Computed values

crystal  symmetry  case  measured  functional  remark  E_vac − EF [eV]
RaCrS2  -  (001)-oriented film, about 9 Å thick, orientation given in the ordered crystal's axes, with tellurium in place of the outermost sulfur  -  DFT-LDA  -  4.47
Sc4IrCu2Zn  R-3m  (10-10) surface, 4.0 Å film  -  r2SCAN meta-GGA  -  3.16
CoPdNi2  P4/mmm  (1 1 0) slab, 9.1 Å thick film  -  rVV10  -  5.13
Mg7Pd2Ag  P3m1  (11-20) slab, 6.9 Å thick film  -  HSE06 hybrid DFT  doubtful: the cell's symmetry or starting geometry may have kept it from a lower structure  3.80
Zr3C  -  (11-20) film, about 8 Å thick, with Ta for the outermost Zr  -  r2SCAN meta-GGA  -  3.50
Hf3Ti2C2N3  Imm2  (0 1 0) slab, 6.7 Å thick film  -  DFT (PBEsol)  -  2.96
Ti2Sn  -  (10-10)-oriented film, thickness ≈ 8 Å  -  PBEsol+SOC  -  4.23
ZrCo4Ge6  I-42m  (0 0 1) slab, 12.8 Å thick film  -  DFT-LDA  -  5.13
Pt5NiGeSi2  Amm2  (010) surface, 11.5 Å film  -  BEEF-vdW  -  5.31
LiCeCu2P2  P-3m1  (11-20) slab, 5.9 Å thick film  -  optPBE-vdW  -  3.78
MgPd3Cu2  P-3m1  (10-10) slab, 14.7 Å thick film  -  DFT (PBEsol)  -  4.71
Y6In3O2  I4/mmm  (101) surface, 9.1 Å film  -  HSE06 hybrid DFT  -  2.66
Sc3Ru2Ir  P4/mmm  (1 1 0) slab, 4.5 Å thick film  -  DFT (PBEsol)  -  3.19
Pd2Cu2Sn  C2/m  (001) surface, 13.6 Å film  -  DFT (PBEsol)  -  4.53
NiCuAl2  R3m  (11-20) slab, 6.8 Å thick film  -  DFT-LDA  -  4.19
ZrV2  P6_3/mmc  (10-10) slab, 4.5 Å thick film  -  DFT (PBEsol)  -  3.58
CaLaRh4In2  P-6m2  (11-20) surface, 6.8 Å film  -  r2SCAN meta-GGA  -  3.59
PtIn5  I4/mcm  (1 1 0) slab, 10.5 Å thick film  -  DFT (PBEsol)  -  4.09
Hf3TaNb2C6  C2/m  (010) surface, 14.4 Å film  -  HSE12s  -  3.58
HfAgZn  -  (100) film, about 8 Å thick (on the ordered crystal's own axes)  -  DFT (PBEsol)  -  3.92
Rh5Al  P4/mmm  (1 1 0) slab, 7.7 Å thick film  -  MS-PBEl  -  4.95
ScAuIn  P-6m2  (11-20) slab, 7.0 Å thick film  -  DFT-LDA  -  4.18
V4CrIr5  P4/mmm  (1 0 1) slab, 10.7 Å thick film  -  HSE06 hybrid DFT  -  4.34
Rb2Pt3S4  Fmmm  (1 1 0) slab, 8.3 Å thick film  -  DFT (PBEsol)  -  4.32
Ba5Zn4Ga  P4/mmm  (1 1 0) slab, 11.3 Å thick film  -  r²SCAN+SOC  -  2.45
Mg2Sc3Ni2  -  (110)-oriented film, about 11 Å thick, orientation given in the ordered crystal's axes, with indium in place of the outermost magnesium  -  DFT-LDA  -  4.11
Ir5Pd  P-3m1  (10-10) surface, 4.7 Å film  -  BLYP  -  4.85
Fe7Ni2  -  (0001) film, about 7 Å thick ({111} on the underlying cubic axes), with Ru for the outermost Fe  -  DFT-LDA  -  4.53
CaIrSn  -  (100)-oriented film, thickness t ≈ 11 Å (ordered-cell indices)  -  DFT (PBEsol)  -  3.46
BaIr2In5  Immm  (1 0 0) slab, 10.9 Å thick film  -  HSE06 hybrid DFT  -  3.79
hcp barium  P6_3/mmc  (0001) slab, 3.6 Å thick film  Ba (Im-3m): work function 2.48 eV (polycrystal, photoelectric)  HSE06 hybrid DFT  -  2.09
LaNi2SnP  P4/nmm  (1 0 0) slab, 10.6 Å thick film  -  MS-B86bl  -  3.61